Calculated properties

Formula & Symmetry & System & Theory & Remark & Result & experimental value \\
\hline
monoclinic Sn3Ge3Si2 & Pm, No. 6 & aluminum substitutional on tin (next to 3 Ge and 1 Sn), 1 out of 12 & DFT-LDA & doubtful: it includes the strain energy of another functional's geometry & energy of substitution 0.10 eV & - \\
rhombohedral Y8BTe4S3 & R-3m, No. 166 & selenium substitutional on sulfur, 1 out of 6 & r2SCAN+SOC & - & D(E) averaged from about 0.4 eV below to about 0.4 eV above E_F 0.321 states/eV per atom & - \\
trigonal GST-147 & - & - & r2SCAN+rVV10 & - & lattice parameter a 4.277 Å; unit-cell parameter c 24.06 Å & a = 4.21, c = 23.65 Å (hexagonal) \\
monoclinic Cd3SeTe2 & Cc, No. 9 & (0 1 0) face, 6.7 Å thick & HISS & - & theoretical minimum vertical band gap 2.478 eV & - \\
trigonal HfZr2SiC4 & P3m1, No. 156 & (11-20) face, 8.6 Å thick & HSE06 hybrid DFT & - & γ_surf 1.47 J/m^2 & - \\
monoclinic Hf2Zr2S3O3 & Cm, No. 8 & - & DFT (PBEsol) & - & E_form -2.31 eV per atom & - \\
ScRu2As2 & Fmmm & - & rSCAN & - & theoretical band gap 0.00 eV & - \\
ZrTiSn2S8 & P2/m & Sb substituting for S (next to 2 Sn and 1 Zr), 1 in 16 & r2SCAN+SOC & doubtful: it includes the strain energy of another functional's geometry & energy of substitution 1.70 eV & - \\
trigonal GaAlB2N4 & P3m1, No. 156 & lead substitutional on gallium (site 2 of 2), 12.5% Pb doping & r2SCAN meta-GGA & - & lattice parameter a 2.872 Å; unit-cell parameter c 19.15 Å; mean dopant-site bond length (CN = 4) 2.134 Å; relative change in volume per atom 1.988 % & - \\
orthorhombic copper cadmium germanium selenide (Cu2CdGeSe4) & Pmn21, No. 31 & (1 1 0) face, 10.4 Å thick & HISS & - & valence band maximum below the vacuum level 5.80 eV & - \\
Ni2PtF8 & - & slab cut parallel to the (001) plane, slab thickness of about 8 Å, indexed in the ordered cell, F atoms nearest the surface replaced with Br & PBEsol+DMFT & - & highest long-lived on-site d-electron moment in the paramagnetic (PM) phase 1.928 Bohr magnetons; largest instantaneous d-shell magnetic moment 1.947 Bohr magnetons & - \\
orthorhombic Sr2Zn5Ge3 & Cmm2, No. 35 & lithium substitutional on zinc (next to 1 Ge and 4 Zn), 1 out of 15 & optB86b-vdW & doubtful: it includes the strain energy of another functional's geometry & energy of substitution 0.28 eV & - \\
tetragonal Mn7PdN2 & P4/mmm, No. 123 & carbon substitutional on nitrogen, 1 out of 8 & r2SCAN meta-GGA & - & D(E) averaged from about 0.4 eV below to about 0.4 eV above E_F 0.777 states/eV per atom; spin polarization ratio near the Fermi energy 28.06 %; total spin magnetic moment of the cell 80.39 Bohr magnetons; maximum local spin moment 3.481 Bohr magnetons & - \\
tetragonal Ta2WB2 & P4/mbm, No. 127 & (1 0 0) face, 9.1 Å thick & r2SCAN meta-GGA & - & E_vac − E_F 4.24 eV & - \\
tetragonal Ti2NiB2 & P4/mbm, No. 127 & cobalt substitutional on nickel, 1 out of 8 & BEEF-vdW & doubtful: it includes the strain energy of another functional's geometry & energy of substitution -0.25 eV & - \\
tetragonal KCaAs & P4/nmm, No. 129 & (1 0 0) face, 10.1 Å thick & r2SCAN meta-GGA & - & E_vac − E_CBM 1.96 eV & - \\
Cs2PdSe2 & Immm & - & HSE06 hybrid DFT & - & bulk modulus B_0 27 GPa & - \\
tetragonal In4SbSe3 & I4/mmm, No. 139 & (1 0 0) face, 14.7 Å thick & r2SCAN meta-GGA & - & mean distance to the closest neighbouring atom 2.887 Å; geometric slab thickness excluding atomic radii 12.21 Å; minimum atomic pair distance r_min 2.839 Å & - \\
rhombohedral Pd2CuSn4 & R-3m, No. 166 & (10-11) face, 11.0 Å thick & HSEsol & doubtful & D(E) averaged from about 0.2 eV below to about 0.2 eV above E_F 0.272 states/eV per atom & - \\
Ga3Al3N5As & P3m1 & neutral Ga vacancy (site 2 of 3), 48-atom cell & r2SCAN meta-GGA & - & D(E) averaged from about 0.4 eV below to about 0.4 eV above E_F 0.073 states/eV per atom & - \\
monoclinic Fe5Co & P2/m, No. 10 & - & EAM (force field) & - & volume per atom 11.6 Å³/atom & - \\
orthorhombic VW3Ir4 & Imm2, No. 44 & - & BEEF-vdW & - & E_form -0.23 eV per atom & - \\
ScMoC2 & - & (11-20) film, about 8 Å thick (on the ordered crystal's own axes), with Lu for the outermost Sc & DFT (PBEsol) & - & D(E) averaged from about 0.2 eV below to about 0.2 eV above E_F 0.453 states/eV per atom; spin polarization ratio near the Fermi energy 4.25 %; maximum local spin moment 0.318 Bohr magnetons & - \\
tetragonal Hf3TiPd2 & P4mm, No. 99 & neutral palladium-site vacancy (8-fold site), 24-atom cell, μ_i = μ_i(pure element) & DFT (PBEsol) & - & formation energy 2.46 eV & - \\